Simulation summary

- Ti4SiC3 [No. 194], on the lattice of Ti4GaC3: GGA-PBEsol DOS within ~0.4 eV of EF 0.282 states/eV per atom